Computed values

Calculations on Be2Ge2AsP3 in C2 with r²SCAN with spin–orbit coupling (remark: The undoped crystal's own electrons and holes change the coefficient by 10 μV/K or more up to 10¹⁸ per cm³ at 900 K, and the second set's often at heavier doping and lower temperature too. Those values hang on the gap, and on giving electrons and holes the same relaxation time. r2SCAN usually makes a gap too narrow. HSE06 gives these bands a gap of 1.44 eV) yield a thermoelectric power of the undoped crystal along its lowest-resistivity direction at 600 K of 113 μV K⁻¹, a thermoelectric power of the undoped crystal along its lowest-resistivity direction at 900 K of 81 μV K⁻¹, a Seebeck coefficient S of the undoped material at 600 K along the axis of second-highest conductivity of -16 μV K⁻¹, a Seebeck coefficient S of the undoped material at 900 K along the axis of second-highest conductivity of 10 μV K⁻¹, a thermopower S at 600 K (undoped, direction of third-highest electrical conductivity) of 146 μV K⁻¹ and a thermopower S at 900 K (undoped, direction of third-highest electrical conductivity) of 158 μV K⁻¹.
Calculations on Ca4Te3S in No. 13 with r²SCAN and r²SCAN+rVV10 yield a static relative permittivity of 12.2.
With DFT-r2SCAN, we obtain for La5Pt2O12 in No. 12 a magnetic moment of 0.05 Bohr magnetons per atom.
With DFT-r2SCAN, we obtain for AuAlS2 in No. 166 (at T = 300 K) a 50% thermal conductivity accumulation frequency of 75 cm⁻¹ and a 90% thermal conductivity accumulation frequency of 203 cm⁻¹.
With DFT-r2SCAN, we obtain for NaCl-type GaTe an rms atomic displacement of gallium per Cartesian direction at 0 K of 0.053 Å and an rms atomic displacement of tellurium per Cartesian direction at 0 K of 0.041 Å.
With DFT-r2SCAN, we obtain for Zr2NiAs in No. 11 a superconducting energy gap of 0.017 meV, a London magnetic penetration depth of 78 nm, a coherence length of 3000 nm, a renormalized Sommerfeld coefficient γ_0(1 + λ_ep) of 7.4 mJ/(K² mol of formula units), a N(E_F) for both spins of 0.58 per eV per atom and a plasma energy ħω_p of 2.9 eV.
Calculations on Ca2LaTaO6 in Pc with DFT-r2SCAN yield an ε_inf of 4.11, a phonon contribution to the static permittivity of 24.2, a refractive index of 2.03, a n_max − n_min of 0.041, an optical reflectivity at photon energies below E_g of 0.115 and an electronic polarizability of 16.6 Å³ per formula unit.
With DFT-HSE06, we obtain for LuOBr in No. 129 an ε_inf of 3.90, a refractive index of 1.97, a n_max − n_min of 0.147, an optical reflectivity at photon energies below E_g of 0.107 and an electronic polarizability of 6.82 Å³ per formula unit.
Calculations on Nd(OH)2Cl in No. 11 with DFT-r2SCAN yield a root-mean-square displacement of hydrogen atoms along a at 298 K of 0.174 Å, an rms vibrational amplitude of H in the b direction at 298 K of 0.192 Å, an rms thermal displacement of H atoms parallel to c at 298 K of 0.140 Å, a root-mean-square displacement of chlorine atoms along a at 298 K of 0.121 Å, an rms vibrational amplitude of Cl in the b direction at 298 K of 0.105 Å and an rms thermal displacement of Cl atoms parallel to c at 298 K of 0.102 Å.
With DFT-r2SCAN, we obtain for Ba3TiSn2O9 in No. 164 an ε_inf of 4.68, a phonon contribution to the static permittivity of 24.3, a refractive index of 2.16, a n_max − n_min of 0.009, an optical reflectivity at photon energies below E_g of 0.135 and an electronic polarizability of 26.9 Å³ per formula unit.
Calculations on Ni2SeS in No. 35 (at T = 300 K) with DFT-r2SCAN (remark: metallic, and in good metals electrons carry most of the heat; the lattice part leaves out scattering by electrons, so may be too high) yield an intragranular κ_lat along the a axis (grain size 100 nm) of 1.8 W m⁻¹ K⁻¹, a lattice thermal conductivity along the b axis within a single 100 nm grain of 1.9 W m⁻¹ K⁻¹ and a lattice thermal conductivity κ_L of an individual 100 nm crystallite along the c axis of 1.8 W m⁻¹ K⁻¹.
With DFT-r2SCAN, we obtain for Pr2Sn2O7 in No. 227 an rms atomic displacement of praseodymium per Cartesian direction at 0 K of 0.033 Å, an rms atomic displacement of tin per Cartesian direction at 0 K of 0.029 Å and an rms atomic displacement of oxygen per Cartesian direction at 0 K of 0.054 Å.
With PBEsol with spin–orbit coupling, we obtain for Mg4Ir2GeSi in No. 187 a resistivity at 300 K with current parallel to a of 8.9 μΩ-cm and a resistivity parallel to c at 300 K of 180 μΩ-cm.
With DFT-r2SCAN, we obtain for PdSiF6 in No. 148 (at T = 300 K) a force from third-order IFCs as % of that from second-order IFCs at classical thermal displacements of 15, a Γ_4ph as a percentage of Γ_total for heat-carrying phonons of 15 and a coherences' conductivity κ_C as a percentage of total lattice thermal conductivity of 3.
With r²SCAN+U+rVV10, we obtain for Rb3Mn2Cl7 in No. 139 a nearest-neighbour bond length d(Mn–Cl) of 2.50 Å and a nearest-neighbour bond length d(Rb–Cl) of 3.23 Å.
Calculations on Ag2TeSe in No. 8 with HSE06 with spin–orbit coupling yield a carrier concentration n = p in the undoped material at 300 K of 3.6e+20 cm^-3, a carrier concentration n = p in the undoped material at 600 K of 3.8e+20 cm^-3 and a carrier concentration n = p in the undoped material at 900 K of 4.2e+20 cm^-3.